Calculated properties

r²SCAN run on Au4Rb3Fr [#166] finished: E(VB) − E(VB−1) = 1.54 eV
r2SCAN+rVV10 run on Al2K3P3 [#11] finished: E(VB) − E(VB−1) = 0.24 eV
r²SCAN run on AgSrTeF [#129] finished: E(VB) − E(VB−1) = 0.00 eV
r²SCAN run on Sn3Ba4O10 [#64] finished: E(VB) − E(VB−1) = 0.00 eV